{"compound": "clean monoclinic HfO₂(1̄11) slab", "system": "O atom (bonded to C and Si, and to Hf of the surface) of intact adsorbed SiMe3(OMe), adsorption density 0.76 nm⁻²", "method": "PBEsol ΔSCF on r2SCAN+rVV10 geometries", "remark": "not checked against measurements", "core-level O 1s binding-energy shift (relative to O bonded to C and Si in gaseous SiMe3(OMe)) [eV]": 0.64}
{"compound": "isolated Os adatom on Cl-covered Si(111) (Cl bound 1:1 to the top-layer Si atoms)", "method": "DFT-PBEsol", "remark": "the same calculation in r2SCAN+rVV10 missed its lab check on barriers; a lower site was missed; the adatom is only metastable, as it can enter the surface; the adatom is metastable, as it's lower once it enters or rearranges the surface; it may sink or react before it hops; it lies within the top layers, so is no ordinary adatom", "hopping diffusion barrier in the easiest direction [eV]": 1.286}
{"compound": "amorphous SiO₂ with a free OH density of 1.4 nm⁻²", "system": "etch step (*O)Si(OH)3 + H2O(g) → *OH + Si(OH)4(g) (H2O breaking the last Si-O back bond; once the site has reacted with 2 H2O), four-coordinate Si site, Si-O = 1.62/1.63/1.63/1.64 Å in the initial state, 1.64 Å bond dissociates, 1.45 nm² periodic cell", "method": "transition-state theory on RPBE//r2SCAN+rVV10", "remark": "r2SCAN+rVV10 missed its lab check on barriers; a higher saddle may lie on the way; one patch of a glass that a learned potential made; one site of one small amorphous model; the barrier may be largely the molecule's release from another site; the surface is metastable, as it has a lower form", "log10 of the rate of crossing the barrier in s⁻¹ (from the gas at 1 Torr, per free site, 250 °C)": -11.6, "log10 of the rate of crossing the barrier in s⁻¹ (from the gas at 1 Torr, per free site, 600 °C)": -6.3, "log10 of the rate constant of crossing the barrier in s⁻¹ (from the adsorbed state, 25 °C)": -19.0, "log10 of the rate constant of crossing the barrier in s⁻¹ (from the adsorbed state, 250 °C)": -5.1, "log10 of the rate constant of crossing the barrier in s⁻¹ (from the adsorbed state, 600 °C)": 2.3}
{"compound": "amorphous In-Zn-O with In:Zn = 2:1", "system": "In atom (with a share of the trapped electrons; neighbours O at 2.11, 2.12, 2.18 and 2.28 Å; nearest metal Zn at 3.07 Å; 2.79 Å from the defect) at interstitial H (charge -1; as a hydroxyl; nearest metals Zn at 2.4 Å, Zn at 2.7 Å, Zn at 2.7 Å, In at 2.8 Å and In at 2.9 Å)", "method": "LAK on r2SCAN geometries", "remark": "such values missed their lab check, which had only other elements; a learned potential made the glass; it may ionize in a larger cell; metals trap two of the electrons, and in HSE06 such forms are almost never as stable as charge +1; includes a lasting rearrangement of the glass", "quadrupole coupling C_Q of ¹¹⁵In [MHz]": 184, "field-gradient asymmetry η": 0.60}
{"compound": "V_O with added N near the a-La₂O₃/a-HfO₂ interface", "system": "0.5 Å deep in a-HfO₂, measured from interface 1", "method": "DFT (r2SCAN)", "remark": "one site in one model; a lower structure may be missing; not checked against measurements", "binding energy (positive if bound) relative to a free N atom (Fermi level at mid-gap of amorphous La2O3) [eV]": 5.14}
{"compound": "hydroxylated α-Al₂O₃(0001) surface with 15.3 bridging OH groups per nm²", "system": "Cl atom (in Cl5Mo; bonded to Mo; accepting an H bond from O; one of 5 alike) of reacted MoCl5 (turned into Cl5HMoO (with OH from the slab, with no bond to the surface)), adsorption density 0.73 nm⁻²", "method": "r2SCAN on r2SCAN+rVV10 geometries", "remark": "other products may be lower", "Bader charge of Cl (ground state) [e]": -0.53, "Bader charge of Cl (with the core hole, counting its charge) [e]": 0.06, "adsorbate's gain of Bader electrons with the core hole (which overstates the charge transfer)": 0.19, "range of the initial-state Cl 2p3/2 shifts over the like atoms (highest less lowest) [eV]": 0.47}
{"compound": "exchange reaction GeH₄(g) + BCl₃(g) → GeH₃Cl(g) + BHCl₂(g)", "method": "PW6B95-D3(BJ)//ωB97X-D3(BJ)", "remark": "not checked against measurements", "reaction enthalpy at 298 K [kJ/mol]": 6.7}
{"compound": "HfSiO4", "space_group": "I41/amd", "system": "B on Si's site next to P on Si's site, charge +1, spin 1/2, about Cs symmetry, nucleus: O with 1 B at 1.46 Å and 2 Hf at 2.15 to 2.20 Å, 2.5 Å from the atom with the most spin, mean of 2 alike", "method": "hybrid DFT (HSE06)", "isotropic ¹⁷O hyperfine coupling a [MHz]": -4.15, "axial ¹⁷O hyperfine coupling b (A∥ = a + 2b) [MHz]": -7.68, "quadrupole coupling eQVzz/h of ¹⁷O [MHz]": -3.98, "field-gradient asymmetry η": 0.49, "net spin on the atom (in its Voronoi cell) [electrons]": 0.042, "net s spin on the atom (in its PAW sphere) [electrons]": 0.001}
{"compound": "zinc blende SiC", "system": "Cu substitutional on Si, 3C polytype, charge +1, spin 1, about C3v symmetry, nucleus: Cu with 4 C at 2.00 to 2.03 Å, part of the defect and with the most spin", "method": "DD-PBE0 on HSE06 geometries", "remark": "not checked against measurements", "quadrupole coupling eQVzz/h of ⁶³Cu [MHz]": -48.1}
{"compound": "amorphous In-Ga-Zn-O (In:Ga:Zn = 1:3:6)", "system": "O atom (neighbours Zn at 1.98 Å (which has 4 O), Zn at 2.03 Å (5 O), Zn at 2.05 Å (4 O), In at 2.18 Å (5 O)), pristine structure from quench run 8, 1 eV line broadening, absolute energy scale set by the measured peak of ZnO", "method": "r2SCAN with half a core hole", "remark": "not checked against measurements; a learned potential made the glass", "peak cross-section of the O K-edge absorption (1st of 3 peaks) [Mb]": 1.22, "peak cross-section of the O K-edge absorption (2nd of 3 peaks) [Mb]": 0.92, "peak cross-section of the O K-edge absorption (3rd of 3 peaks) [Mb]": 0.45}
{"compound": "polar orthorhombic HfO₂ (No. 29) with 3.12% of the anions replaced by C and 3.12% of the O sites vacant to balance charge", "system": "supercell of Hf₃₂C₂O₆₀, σ_ij = 0 for all components", "method": "r2SCAN+rVV10", "remark": "not checked against measurements", "Hill bulk modulus [GPa]": 226, "Hill shear modulus [GPa]": 112}
{"compound": "amorphous In2O3", "system": "O atom (neighbours In at 2.15 Å (which has 5 O), In at 2.16 Å (5 O), In at 2.27 Å (4 O), In at 2.33 Å (6 O); 2.94 Å from the defect) at an O vacancy (charge 0; the missing O was bonded to 3 In; nearest metals In at 1.9 Å, In at 2.0 Å, In at 2.3 Å, In at 2.5 Å and In at 3.4 Å)", "method": "LAK with a full core hole on r2SCAN geometries", "remark": "such values missed their lab check; a learned potential made the glass; it may ionize in a larger cell; includes a lasting rearrangement of the glass", "shift of the onset of the O K-edge absorption (relative to the same atom without the defect) [eV]": 0.35, "shift of the centroid of the O K-edge absorption (relative to the same atom without the defect) [eV]": -0.04}
{"compound": "non-polar orthorhombic (Pbcn) Hf0.5Zr0.5O2 with La on 3.12% of the cation sites and F on 1.56% of the anion sites", "system": "stress-free, one quasi-random Zr16Hf15LaO63F cell", "method": "r2SCAN+rVV10", "effective coordination number of La": 6.2, "mean bond length of La [Å]": 2.366, "effective coordination number of Hf": 5.8, "mean bond length of Hf [Å]": 2.082, "effective coordination number of Zr": 5.7, "mean bond length of Zr [Å]": 2.096}
{"compound": "reaction [Cu(C₂H₄NO₂)(H₂O)₄]⁺ + C₂H₄NO₂⁻ ⇌ [Cu(C₂H₄NO₂)₂(H₂O)₂] + 2 H₂O in aqueous solution", "system": "ligand, in any protonation state: glycinate", "method": "r2SCAN-D4/SMD//B3LYP-D4 with 12 explicit outer waters", "remark": "the same calculation in ωB97M-V/SMD missed its lab check; the method's mean absolute error on like measurements is 2.9 log units", "log10 of the binding constant at 25 °C": 8.4}
{"compound": "Si₀.₅Ge₀.₅(100)-(2×1):Cl surface with one Cl bonded to each dimer atom", "system": "one impact of a neutral 15 eV Ar atom, normal incidence aimed 0.53 Å from Cl and 1.22 Å from Ge, the first 2.0 Å above the top and the second at the top, slab at 0 K, at F_max on the projectile", "method": "RPBE on r2SCAN geometries", "remark": "not checked against measurements; one trajectory, not a mean", "potential energy (relative to the slab at rest and the projectile far away) [eV]": 7.80}
{"compound": "prereaction complex for gas-phase formation of RhI₃ and HCl from RhClI₂ and HI by protonolysis", "system": "total electron spin 0", "method": "ωB97X-D3(BJ)", "Rh-Cl distance (bond that the reaction breaks) [Å]": 2.20, "Rh-Cl Mayer bond order (bond that the reaction breaks)": 1.03, "H-I distance (bond that the reaction breaks) [Å]": 1.61, "H-I Mayer bond order (bond that the reaction breaks)": 0.95, "Rh-I distance (bond that the reaction forms) [Å]": 2.71, "Rh-I Mayer bond order (bond that the reaction forms)": 0.51}
{"compound": "monoclinic ZrO₂", "system": "defect pair of a Ge substitutional on Zr and a C substitutional on O, charge -1, spin 1/2, on the O site with 4 Zr at a mean 2.21 Å, about C1 symmetry, nucleus: O with 3 Zr at 2.08 to 2.15 Å, 2.61 Å from the atom with the most spin", "method": "hybrid DFT (HSE06)", "remark": "this charge is never the stable one", "principal ¹⁷O hyperfine value (smallest in size) [MHz]": -12.6, "principal ¹⁷O hyperfine value (middle in size) [MHz]": -12.9, "principal ¹⁷O hyperfine value (largest in size) [MHz]": -46.1, "core-polarization part of the isotropic ¹⁷O hyperfine coupling [MHz]": 9.02}
{"compound": "amorphous In-Ga-Zn-O (In:Ga:Zn = 1:3:2)", "system": "O atom (bonded to 1 In, 1 Ga and 2 Zn; 2.86 Å from the defect) at an O vacancy (charge +2; the missing O was bonded to 1 In and 2 Ga; nearest metals In at 2.2 Å, Ga at 2.4 Å, Ga at 2.8 Å, Ga at 2.9 Å and Zn at 3.0 Å)", "method": "LAK on r2SCAN geometries", "remark": "such values missed their lab check; a learned potential made the glass", "quadrupole coupling C_Q of ¹⁷O [MHz]": -2.24}
{"compound": "amorphous Al₂O₃ film on amorphous InGa₃Zn₂O₈", "system": "added Al atom (bonded to 4 O at 1.77 to 1.85 Å; 2.1 Å into the amorphous InGa3Zn2O8 from the interface) at Al on Ga's site (charge 0; 2.1 Å into the amorphous InGa3Zn2O8 from the interface) in a stack", "method": "r2SCAN ΔSCF on HSE06 geometries", "remark": "atoms' shifts narrowly missed their lab check; one small model of the interface; the frozen core made Al's shifts 12% off in test molecules; includes this model's interface dipole", "core-level Al 2p binding-energy shift (relative to the mean line inside the amorphous Al2O3 without the defect) [eV]": 0.19}
{"compound": "amorphous In-Ga-O with In:Ga = 1:2", "system": "O atom (bonded to 1 In and 2 Ga; 3.50 Å from the defect) at interstitial H (charge +1; as a hydroxyl; nearest metals Ga at 2.3 Å, Ga at 2.4 Å, In at 2.5 Å, Ga at 3.0 Å and In at 3.0 Å)", "method": "HSE06 on r2SCAN geometries", "remark": "such values missed their lab check; a learned potential made the glass", "quadrupole coupling C_Q of ¹⁷O [MHz]": 5.59}
{"compound": "O₂ on GaN(0001) where there are three F to every four outermost Ga atoms", "system": "coverage 0.95 × 10¹⁴ cm⁻², molecular state", "method": "HSE06-D3//r2SCAN+rVV10", "remark": "not checked against measurements; the slab has an unscreened polarization field", "adsorption energy (negative if bound) [eV]": 0.00}
{"compound": "orthorhombic rhodium silicide (RhSi)", "space_group": "Pnma", "system": "Cu substitutional on Si, chemical potentials bounded by the elemental phases or spontaneous vacancy formation, competing compounds not considered", "method": "optB86b-vdW on r2SCAN geometries", "remark": "not checked against measurements", "solution energy (Rh-rich, Cu from bulk Cu) [eV]": 0.81, "solution energy (Si-rich, Cu from bulk Cu) [eV]": 2.38}
{"compound": "hexagonal Os", "space_group": "P6₃/mmc", "system": "solute Sb atoms", "method": "RPBE on r2SCAN geometries", "remark": "the same calculation in r2SCAN missed its lab check on differences between solutes", "equilibrium activation energy of diffusion by vacancies, from its most stable site [eV]": 5.38}
{"compound": "Br-substituted ZnTe (F-43m, Te-site dopant fraction 6.25%, dopant concentration 1.1×10²¹ cm⁻³)", "system": "non-SOC calculation, ordered array of charge-neutral dopants, undoped r2SCAN+rVV10 cell parameters", "method": "HSE06 on r2SCAN geometries", "remark": "not checked against measurements", "Fermi level above the conduction band edge (undoped host with as many electrons in rigid bands) [eV]": 0.731, "density of states at the Fermi level (undoped host with as many electrons in rigid bands) [per eV per cm³]": 7.1e+21}